Relaxed structures from a DFT study of interstitial H near the interface of Hf0.5Zr0.5O2/SiO2 on Si(001)

They can include metastable forms and reference structures, such as a clean host or a free molecule. Learned potentials proposed many of the starting structures, and made any amorphous part.

A periodic cell (H9Hf34O260Si244Zr32, charge -1), relaxed in HSE06:
579
Lattice="10.8885 10.8885 0 -10.8885 10.8885 0 1.0861 -0.355 38.0228" pbc="T T T"
O -2.558 8.104 0.226
O -8.026 13.606 0.174
O 2.863 13.605 0.171
O -2.558 18.994 0.227
Si -1.417 9.259 0.269
Si -6.851 14.733 0.299
Si 4.037 14.731 0.297
Si -1.416 20.149 0.268
Si 1.602 1.72 0.429
Si 2.015 7.047 0.375
Si -6.772 9.386 0.441
Si 4.116 9.384 0.44
Si 1.602 12.607 0.425
Si 2.016 17.937 0.376
Si -3.677 6.965 0.505
Si -3.675 17.853 0.505
Si -1.704 3.566 0.629
Si -3.376 12.678 0.583
Si 7.512 12.677 0.584
Si -1.703 14.454 0.627
Si 0.253 8.141 1.551
Si -8.052 10.937 1.634
Si 2.836 10.936 1.632
Si 0.253 19.03 1.551
Si 3.03 5.455 1.724
Si -2.4 10.897 1.72
Si 8.489 10.897 1.721
Si -5.209 13.663 1.67
Si 5.679 13.663 1.67
Si 3.031 16.342 1.723
Si -2.571 5.377 1.812
Si -5.244 8.185 1.757
Si 5.644 8.184 1.757
Si -2.57 16.266 1.811
Si 0.108 2.753 1.866
Si 0.109 13.641 1.862
Si -1.092 6.787 3.001
Si -9.353 9.525 3.006
Si 1.535 9.525 3.005
Si -6.609 12.261 2.988
Si 4.279 12.26 2.987
Si -1.092 17.675 3.001
Si 1.566 4.151 3.075
Si -6.541 6.792 3.132
Si 4.347 6.793 3.132
Si -3.846 9.564 3.054
Si 7.043 9.564 3.054
Si 1.567 15.038 3.073
Si -1.099 1.283 3.199
Si -3.958 4.1 3.167
Si -1.098 12.172 3.196
Si -3.957 14.988 3.167
Si -2.534 2.699 4.444
Si 0.219 5.481 4.446
Si -7.97 8.182 4.391
Si -2.475 8.157 4.375
Si 2.918 8.183 4.391
Si -5.25 10.908 4.39
Si 5.637 10.908 4.39
Si -7.953 13.622 4.384
Si -2.532 13.587 4.441
Si 2.935 13.621 4.384
Si 0.22 16.368 4.444
Si -2.475 19.045 4.375
Si -5.24 5.46 4.542
Si -10.626 10.827 4.501
Si 0.262 10.827 4.5
Si -5.24 16.348 4.542
Si -1.15 4.084 5.777
Si 4.258 4.074 5.808
Si -3.824 6.828 5.807
Si 1.574 6.837 5.785
Si -6.595 9.535 5.764
Si -1.145 9.489 5.8
Si 4.292 9.536 5.765
Si -3.899 12.243 5.784
Si 6.987 12.243 5.786
Si -9.276 12.252 5.79
Si 1.612 12.252 5.79
Si -1.149 14.971 5.775
Si 4.257 14.962 5.808
Si -3.824 17.716 5.806
Si 1.575 17.724 5.784
Si -1.145 20.376 5.8
Si 0.221 2.72 7.134
Si 2.916 5.464 7.139
Si -5.22 8.183 7.141
Si 5.669 8.183 7.139
Si -2.519 10.876 7.118
Si 8.37 10.876 7.117
Si -5.243 13.609 7.141
Si 0.219 13.608 7.135
Si 5.642 13.61 7.144
Si 2.915 16.352 7.141
Si -2.49 5.441 7.167
Si 0.212 8.15 7.169
Si -7.929 10.898 7.162
Si 2.957 10.899 7.162
Si -2.489 16.328 7.165
Si 0.214 19.036 7.168
Si -1.165 1.353 8.475
Si -3.883 4.074 8.5
Si 1.568 4.106 8.493
Si -6.587 6.801 8.493
Si -1.139 6.799 8.54
Si 4.302 6.802 8.492
Si -9.309 9.519 8.497
Si -3.854 9.537 8.508
Si 1.577 9.522 8.5
Si 7.034 9.537 8.505
Si -1.167 12.242 8.477
Si -6.564 12.258 8.525
Si 4.317 12.26 8.528
Si -3.883 14.962 8.498
Si 1.566 14.994 8.495
Si -1.137 17.684 8.538
Si 2.965 2.776 9.837
Si 0.173 10.86 9.83
Si 11.066 10.858 9.826
Si 2.957 13.665 9.845
Si -5.235 5.438 9.864
Si 0.215 5.434 9.887
Si 5.655 5.438 9.863
Si -7.93 8.173 9.859
Si -2.517 8.165 9.886
Si 2.959 8.174 9.857
Si 8.373 8.164 9.879
Si -5.187 10.903 9.874
Si 5.699 10.906 9.87
Si -2.536 13.588 9.857
Si 8.356 13.587 9.854
Si 0.215 16.32 9.892
Si 1.577 1.366 11.065
Si 1.561 12.26 11.078
Si -1.197 4.075 11.197
Si -3.895 6.801 11.228
Si 1.594 6.813 11.215
Si 6.994 6.805 11.223
Si -6.525 9.522 11.201
Si 4.36 9.528 11.198
Si -1.203 14.964 11.201
Si 1.593 17.701 11.219
Si 4.326 4.097 11.274
Si -1.176 9.53 11.268
Si 9.716 9.525 11.259
Si -3.856 12.24 11.292
Si 7.033 12.241 11.286
Si 4.323 14.987 11.276
Si 0.192 2.645 12.419
Si -7.912 10.963 12.403
Si 2.971 10.966 12.402
Si 0.168 13.531 12.438
Si -2.549 5.442 12.583
Si 2.975 5.513 12.605
Si -5.203 8.167 12.639
Si 0.228 8.162 12.576
Si 5.689 8.175 12.631
Si -2.551 16.339 12.584
Si 2.973 16.401 12.611
Si 0.228 19.052 12.579
Si -2.554 10.841 12.701
Si 8.34 10.838 12.684
Si -5.205 13.611 12.667
Si 5.688 13.615 12.662
Si 1.544 4.033 13.699
Si -9.208 9.591 13.743
Si 1.673 9.595 13.743
Si 1.529 14.928 13.697
Si -1.151 6.803 13.921
Si -6.604 12.191 13.932
Si -1.107 12.202 13.941
Si 4.283 12.201 13.922
Si 9.808 12.193 13.897
Si -1.154 17.697 13.929
Si 4.26 6.922 14.048
Si -3.876 15.001 14.044
Si 7.019 14.992 14.05
Si -6.627 6.912 14.064
Si 7.015 9.475 14.143
Si -3.88 9.468 14.151
Si 2.629 2.513 15.069
Si 0.054 5.165 15.055
Si 2.622 13.408 15.056
Si 0.047 16.059 15.066
Si 0.57 0.174 15.154
Si -2.137 2.928 15.176
Si -7.602 8.771 15.229
Si 3.297 8.785 15.215
Si -5.782 10.394 15.237
Si 5.113 10.406 15.219
Si 0.567 11.065 15.162
Si -2.167 13.842 15.217
Si -5.026 5.761 15.34
Si 5.852 5.768 15.326
Si -2.633 7.839 15.458
Si 8.247 7.843 15.464
O 1.564 1.39 15.585
O -1.033 4.059 15.642
O 1.567 12.28 15.58
O -1.045 14.962 15.664
O -3.803 6.753 15.756
O 7.068 6.764 15.761
H 0.845 5.788 16.136
H 0.837 16.683 16.148
O 3.043 3.317 16.414
O 3.029 14.227 16.394
O 8.261 12.994 16.5
O 0.343 10.254 16.567
H -5.496 10.828 16.632
H 5.393 10.831 16.62
O -2.709 13.086 16.559
O 0.323 21.142 16.556
O 5.11 5.43 16.733
O 2.537 8.69 16.692
O 2.492 19.553 16.686
O 5.134 16.315 16.754
O -1.943 8.109 16.926
O -1.973 18.999 16.944
Si 1.317 9.373 17.541
Si 1.296 20.269 17.543
O 6.444 14.332 17.677
Si 2.577 14.275 17.948
O -4.411 14.478 17.886
Si 2.571 3.391 17.962
O -0.843 5.924 17.952
Si -3.029 13.647 18.049
Si 7.854 13.579 17.957
O -0.838 16.84 17.993
O 1.049 3.99 18.063
Si 5.304 4.669 18.139
O 1.074 14.91 18.09
Si 5.343 15.446 18.095
Si -1.067 7.512 18.169
O 0.381 8.23 18.187
Si -1.098 18.425 18.2
O 0.337 19.164 18.223
O -1.711 3.514 18.446
O 2.614 12.786 18.541
O -1.661 14.417 18.497
O 3.814 4.22 18.626
Si -0.413 4.503 18.622
O -8.254 12.81 18.596
O 3.848 15.05 18.615
O -8.917 10.286 18.692
O 1.96 10.266 18.724
Si -0.381 15.426 18.658
O 7.437 12.439 18.996
O -3.432 12.49 19.068
O -4.815 5.297 19.316
O 5.921 5.59 19.317
H -5.387 7.909 19.272
Si 2.035 11.669 19.538
O -1.811 7.764 19.602
Si -8.855 11.664 19.55
O -1.885 18.665 19.622
O 0.514 1.244 19.896
O 0.528 12.159 19.908
O 6.619 10.129 19.994
O -4.299 10.23 20.118
O -0.208 4.738 20.193
O -0.171 15.666 20.23
Si 7.498 11.477 20.283
Si -3.396 11.535 20.369
O -1.804 11.202 20.531
O 9.084 11.162 20.473
Si -4.519 16.137 20.84
Si -4.507 5.045 20.874
Hf -4.983 8.57 20.917
O -8.022 11.513 20.908
O 2.91 11.548 20.881
Si -0.529 1.028 21.085
Si -0.517 11.957 21.101
O -3.071 15.489 21.107
O -3.061 4.443 21.213
Si -1.723 7.99 21.21
Si -1.678 18.926 21.219
Hf 5.993 8.848 21.339
O -4.596 6.527 21.527
O 6.371 6.728 21.519
O 5.252 14.94 21.508
O -5.617 15.123 21.491
O -0.461 19.837 21.547
O 3.234 5.818 21.703
O -0.623 8.99 21.696
O 7.044 12.144 21.669
O -3.823 12.233 21.748
O 3.366 16.717 21.73
O -0.843 2.422 21.917
Zr -1.147 4.479 21.855
O 4.139 8.287 21.898
O -3.154 8.467 21.873
O -0.851 13.348 21.936
Zr -1.174 15.409 21.851
O -6.649 8.34 22.041
O 7.878 8.632 22.037
O -1.564 6.589 22.064
O -1.567 17.525 22.086
O 2.87 3.195 22.228
O 1.542 7.77 22.159
O 2.794 14.112 22.232
O 1.639 18.646 22.166
Si 3.879 4.436 22.254
Si 3.89 15.281 22.27
Si 3.004 7.251 22.399
O 0.159 11.218 22.376
O 10.977 11.165 22.379
Si 3.09 18.133 22.446
O 5.43 10.295 22.629
O -5.888 10.701 22.732
Hf -7.654 11.936 22.81
Hf 3.097 11.983 22.802
Zr 0.706 20.141 23.146
O 0.41 4.82 23.189
Zr 0.666 9.272 23.16
O 0.387 15.732 23.197
Zr -3.337 6.67 23.323
O 2.58 10.025 23.306
Zr 7.59 6.706 23.37
O -8.354 10.024 23.407
Hf 6.575 11.791 23.569
Hf -4.427 11.856 23.591
O 4.854 12.839 23.611
O 1.598 1.838 23.773
O 1.571 12.754 23.793
O -6.015 13.075 23.753
O 3.811 4.71 23.898
O -4.423 5.038 23.889
O 3.841 15.502 23.924
O -4.424 15.983 23.865
Hf -0.43 1.571 23.976
O -2.029 4.898 23.974
Hf -0.477 12.493 23.994
O 8.41 12.899 24.044
O -2.04 15.828 23.975
O 3.324 7.289 24.075
O -4.992 7.622 24.142
O 5.871 7.674 24.084
Zr -6.392 9.275 24.126
O -2.484 12.966 24.081
O 3.363 18.11 24.106
Hf 1.857 3.833 24.212
Zr 4.419 9.261 24.174
Hf 1.834 14.762 24.236
O 0.569 7.871 24.708
O 0.589 18.741 24.7
Zr -0.469 6.051 24.771
O -2.178 7.465 24.811
O -4.574 10.18 24.846
O -0.274 10.684 24.795
O 10.62 10.664 24.805
Zr -0.462 16.951 24.799
O -2.161 18.386 24.845
O 6.232 10.21 24.948
Hf 5.034 5.992 25.03
O 3.697 11.243 25.137
Zr 7.522 14.54 25.075
Zr -3.386 14.568 25.063
Hf 5.046 16.851 25.054
O -7.134 11.309 25.185
O 0.104 3.106 25.309
O 0.099 14.007 25.321
O 1.374 5.524 25.502
O 1.386 16.409 25.515
O -4.321 12.599 25.629
O 6.562 12.621 25.563
Zr 4.529 13.131 25.763
Zr -6.353 13.17 25.865
O 2.688 3.075 25.972
O -7.19 8.827 26.04
O 2.695 13.934 25.964
O 5.586 14.944 26.01
O -5.292 14.994 25.983
Hf 2.166 18.256 26.05
Hf 2.135 7.353 26.053
O 3.698 8.806 26.087
O -4.191 6.303 26.404
O 6.701 6.324 26.384
O 3.752 6.089 26.563
O -2.268 9.774 26.581
O 8.621 9.787 26.603
O 3.762 16.975 26.581
O -1.116 6.032 26.654
O -1.112 16.915 26.672
Hf -2.592 7.607 26.815
Hf -0.363 10.471 26.836
Hf 10.539 10.478 26.838
Zr -4.06 10.686 26.765
Zr 6.827 10.669 26.814
O 1.461 0.816 26.936
Hf 8.299 7.614 26.85
O 1.262 9.153 26.931
O 1.457 11.698 26.932
O 1.265 20.038 26.93
O -2.904 3.777 26.984
Zr -7.856 10.504 26.952
Zr 3.02 10.506 26.974
O -2.908 14.666 26.973
O -0.951 1.502 27.131
O -0.95 12.386 27.121
Hf 0.916 2.753 27.198
Hf 0.922 13.638 27.217
O 4.701 11.828 27.402
O -6.156 11.77 27.452
O 6.519 8.834 27.631
O -4.396 8.861 27.613
Zr -4.404 15.83 27.934
Zr -4.395 4.954 27.96
O 1.883 6.901 28.107
O -0.929 7.947 28.097
O 1.901 17.804 28.106
O -0.931 18.828 28.118
O -3.598 12.019 28.247
O 7.265 12.063 28.236
O -0.505 3.952 28.27
O -0.51 14.833 28.275
O 2.23 3.791 28.403
Hf -2.028 13.416 28.45
O -5.977 14.514 28.448
O 2.234 14.692 28.398
Zr 3.33 5.5 28.541
Hf 8.871 13.426 28.461
O 4.901 14.586 28.541
O -2.867 6.198 28.615
Zr 3.349 16.403 28.561
O -2.877 17.079 28.612
Hf -0.939 5.897 28.806
Hf -0.945 16.776 28.824
O -5.689 6.44 28.923
O 5.19 6.409 28.912
O -8.104 9.717 28.945
O -0.279 10.359 28.934
O 10.617 10.351 28.938
Zr 0.81 8.541 29.047
O 2.76 9.723 28.956
Zr 0.825 19.424 29.045
Zr -5.28 12.751 29.27
Zr 5.598 12.806 29.261
O 0.918 12.779 29.445
O 0.904 1.89 29.463
Hf 5.769 8.341 29.455
Hf -5.118 8.375 29.45
O -3.609 14.36 29.48
O 7.288 14.373 29.49
O 5.394 10.471 29.695
O -5.482 10.499 29.761
O -7.161 12.406 29.976
O 3.736 12.407 29.973
O 0.17 6.959 30.194
O 0.18 17.843 30.198
Hf 2.356 2.979 30.281
O -1.638 12.784 30.342
O 9.24 12.773 30.349
Hf 2.361 13.876 30.276
O 2.919 5.111 30.445
O -3.515 8.242 30.454
O 7.37 8.229 30.461
O 2.901 16.008 30.454
Hf -7.297 10.377 30.596
Hf 3.609 10.376 30.588
Zr -0.008 11.4 30.654
Zr 10.879 11.393 30.657
O -1.346 4.667 30.84
O -1.347 15.563 30.84
O -6.473 8.493 30.977
O 4.422 8.491 30.978
O 0.89 9.379 30.967
O 0.914 20.265 30.966
O -5.048 13.41 31.339
O 5.846 13.403 31.337
Zr 7.918 14.148 31.485
Zr -2.977 14.151 31.476
O 1.967 0.865 31.697
O 1.063 3.713 31.735
O 1.967 11.754 31.687
O 1.06 14.594 31.73
Si -3.174 8.44 32.015
Si 7.718 8.438 32.02
Si -0.305 15.402 32.05
Si -0.306 4.515 32.051
O 3.507 14.283 32.148
O 3.501 3.394 32.156
O -3.802 4.956 32.183
Hf 0.272 7.88 32.214
O -3.801 15.849 32.179
Hf 0.281 18.767 32.212
O 2.404 7.232 32.339
O -1.714 7.883 32.277
O 2.404 18.118 32.346
O -1.708 18.775 32.275
O -3.416 9.985 32.401
O 7.472 9.984 32.397
O -1.004 11.026 32.373
O 9.886 11.018 32.378
Zr 2.515 5.202 32.54
Zr 2.516 16.089 32.546
Si -6.062 13.505 32.608
Si 4.829 13.503 32.604
O 0.343 5.835 32.703
O -3.073 12.626 32.724
O 7.817 12.623 32.734
O 0.346 16.719 32.703
O -7.66 9.859 32.788
O 3.23 9.859 32.777
O -4.366 7.624 32.851
O 6.527 7.625 32.859
O 4.755 5.984 33.05
Hf -6.815 7.975 33.027
Hf 4.069 7.974 33.031
Si -2.475 11.164 33.013
Si 8.415 11.16 33.017
O -6.626 12.032 33.007
O 4.263 12.029 32.996
O 4.753 16.869 33.05
Si -8.13 11.38 33.084
Si 2.757 11.379 33.074
O -1.087 3.606 33.18
Si -4.492 5.975 33.191
Si 6.399 5.976 33.193
O -1.087 14.495 33.179
O -5.461 14.223 33.947
O 5.428 14.217 33.944
O 0.303 8.723 34.018
O 0.307 19.61 34.017
O 1.934 0.793 34.407
O 1.935 11.68 34.398
O 2.45 5.244 34.501
O 2.451 16.13 34.507
O -3.685 5.868 34.606
O -2.626 10.979 34.636
O 8.261 10.971 34.64
O -3.681 16.752 34.606
Si -0.883 3.449 34.831
Si -0.882 14.338 34.829
O 3.429 7.657 34.9
O 3.435 18.543 34.9
O 0.638 2.893 35.194
O 0.638 13.778 35.191
O -1.609 18.357 35.349
O 3.493 2.544 35.445
O -1.248 4.915 35.395
O -1.612 7.469 35.35
O -2.072 13.405 35.358
O 3.495 13.428 35.44
O 8.818 13.4 35.358
O -1.241 15.804 35.395
Si -0.118 19.038 35.45
Si 1.968 1.954 35.543
Si 2.464 6.496 35.522
Si -0.121 8.15 35.45
Si 1.969 12.839 35.538
Si -5.772 13.696 35.469
Si 5.118 13.692 35.467
Si 2.469 17.385 35.523
Si -2.39 6.07 35.572
O -4.674 12.484 35.614
O 6.215 12.48 35.613
Si -2.386 16.957 35.572
Si 7.825 12.147 35.653
Si -3.064 12.152 35.652
O 0.958 7.009 35.828
O 0.963 17.9 35.83
O -0.077 9.227 36.7
O -5.448 14.692 36.723
O 5.441 14.689 36.72
O -0.077 20.116 36.7
O 1.885 1.256 37.005
O 2.893 5.921 36.985
O 1.887 12.139 36.999
O 2.895 16.81 36.987
O -3.014 6.007 37.072
O -3.01 16.895 37.072
O -2.73 11.693 37.156
O 8.157 11.691 37.158
H -0.137 3.637 37.324
H -5.039 9.606 37.255
H 5.85 9.604 37.254
H -0.137 14.526 37.321
O -6.772 7.903 37.994
O 4.117 7.901 37.992
